{"formula": "trigonal SiTe2(0001) deposited on α-W(111), fit 3", "xc": "r2SCAN+rVV10", "ideal work of separation [J/m2]": 2.66, "shortest interatomic distance across the interface [Å]": 2.53, "work function difference (SiTe2 minus W) [eV]": 1.01}
{"formula": "cubic Nb3Pt(100) deposited on orthorhombic HfSi2(010)", "xc": "r2SCAN+rVV10", "ideal work of separation [J/m2]": 4.92, "shortest interatomic distance across the interface [Å]": 2.49, "work function difference (Nb3Pt minus HfSi2) [eV]": -0.694}
{"formula": "SnSe(010) (Cmcm) deposited on cubic RuSe2(100)", "xc": "r2SCAN+rVV10", "ideal work of separation [J/m2]": 0.704, "shortest interatomic distance across the interface [Å]": 2.81, "interface dipole potential step ΔV [eV]": -0.639}
{"formula": "P63mc Ru7B3(0001) on Pnma ThSe2(001)", "xc": "r2SCAN+rVV10", "remark": "this method failed a lab check: work of separation", "ideal work of separation [J/m2]": 2.26}
{"formula": "face-centered cubic Ag(100) deposited on tetragonal XeF2(101)", "xc": "r2SCAN+rVV10", "remark": "this method failed a lab check: work of separation", "ideal work of separation [J/m2]": 2.15}
{"formula": "cubic ZrN(100) deposited on cubic InP(110)", "xc": "r2SCAN+rVV10", "remark": "this method failed a lab check: work of separation", "ideal work of separation [J/m2]": 1.26}
{"formula": "orthorhombic perovskite YScO3(100) deposited on tetragonal CuGaS2(110)", "xc": "r2SCAN+rVV10", "ideal work of separation [J/m2]": 1.19, "shortest interatomic distance across the interface [Å]": 1.88, "interface dipole potential step ΔV [eV]": -1.23}
{"formula": "rhombohedral MgTiO3(10-14) deposited on tetragonal CuBSe2(110)", "xc": "r2SCAN+rVV10", "ideal work of separation [J/m2]": 0.876, "shortest interatomic distance across the interface [Å]": 1.35, "interface dipole potential step ΔV [eV]": -0.388}
{"formula": "orthorhombic Ag2SO4(011) deposited on orthorhombic perovskite BaTiO3(010)", "xc": "r2SCAN+rVV10", "ideal work of separation [J/m2]": 1.28, "shortest interatomic distance across the interface [Å]": 2.30, "interface dipole potential step ΔV [eV]": -0.355}
{"formula": "L21 Co2MnGe(111) deposited on cubic Cs2TeBr6(111)", "xc": "r2SCAN+rVV10", "remark": "this method failed a lab check: work of separation", "ideal work of separation [J/m2]": 1.50}
{"formula": "Im-3m Na(100) on P-3m1 TiSe2(0001)", "xc": "r2SCAN+rVV10", "ideal work of separation [J/m2]": 1.22, "shortest interatomic distance across the interface [Å]": 2.77, "work function difference (Na minus TiSe2) [eV]": -2.78}
{"formula": "cubic InSb(100) deposited on cubic Xe(100)", "xc": "r2SCAN+rVV10", "ideal work of separation [J/m2]": 0.114, "shortest interatomic distance across the interface [Å]": 4.04, "interface dipole potential step ΔV [eV]": 0.200}
{"formula": "cubic LaCd(100) deposited on cubic TiN(100), fit 2", "xc": "r2SCAN+rVV10", "ideal work of separation [J/m2]": 1.51, "shortest interatomic distance across the interface [Å]": 2.52, "work function difference (LaCd minus TiN) [eV]": -0.0144}
{"formula": "orthorhombic BaCO3(101) deposited on cubic ZrO2(110), fit 2", "xc": "r2SCAN+rVV10", "ideal work of separation [J/m2]": 1.21, "shortest interatomic distance across the interface [Å]": 2.21, "interface dipole potential step ΔV [eV]": -1.08}
{"formula": "hexagonal Mg(10-10) deposited on tetragonal TiAlN2(001) [rock salt (100)]", "xc": "r2SCAN+rVV10", "ideal work of separation [J/m2]": 1.21, "shortest interatomic distance across the interface [Å]": 2.30, "work function difference (Mg minus TiAlN2) [eV]": 2.03}
{"formula": "β-TeO3(10-11) deposited on cubic Si(111)", "xc": "r2SCAN+rVV10", "ideal work of separation [J/m2]": 4.31, "shortest interatomic distance across the interface [Å]": 1.60, "interface dipole potential step ΔV [eV]": 1.89}
{"formula": "cubic Ge(100) deposited on tetragonal ThOSe(001)", "xc": "r2SCAN+rVV10", "ideal work of separation [J/m2]": 0.913, "shortest interatomic distance across the interface [Å]": 3.10, "interface dipole potential step ΔV [eV]": -0.440}
{"formula": "orthorhombic BaSiN2(010) deposited on C-type Gd2O3(110)", "xc": "r2SCAN+rVV10", "ideal work of separation [J/m2]": 0.861, "shortest interatomic distance across the interface [Å]": 2.56, "interface dipole potential step ΔV [eV]": -1.13}
{"formula": "hexagonal NdGa2(0001) deposited on cubic CoSi2(110), fit 3", "xc": "r2SCAN+rVV10", "ideal work of separation [J/m2]": 3.02, "shortest interatomic distance across the interface [Å]": 2.59, "work function difference (NdGa2 minus CoSi2) [eV]": -1.63}
{"formula": "cubic GaAs(100) deposited on tetragonal BiOCl(001)", "xc": "r2SCAN+rVV10", "ideal work of separation [J/m2]": 0.436, "shortest interatomic distance across the interface [Å]": 2.91, "interface dipole potential step ΔV [eV]": 0.113}
{"formula": "post-perovskite CaPtO3(011) deposited on tetragonal CdZnTe2(001) [zincblende (100)]", "xc": "r2SCAN+rVV10", "ideal work of separation [J/m2]": 1.20, "shortest interatomic distance across the interface [Å]": 1.97, "interface dipole potential step ΔV [eV]": 0.826}
{"formula": "Fm-3m Au(111) on I-42d CuAlSe2(101), fit 3", "xc": "r2SCAN+rVV10", "remark": "this method failed a lab check: work of separation", "ideal work of separation [J/m2]": 0.972}
{"formula": "Pm-3m AuZn(100) on Fm-3m TaN(100)", "xc": "r2SCAN+rVV10", "ideal work of separation [J/m2]": 2.03, "shortest interatomic distance across the interface [Å]": 2.05, "work function difference (AuZn minus TaN) [eV]": 0.689}
{"formula": "α-Ga(001) deposited on α-W(100), fit 4", "xc": "r2SCAN+rVV10", "ideal work of separation [J/m2]": 4.27, "shortest interatomic distance across the interface [Å]": 2.60, "work function difference (Ga minus W) [eV]": -0.225}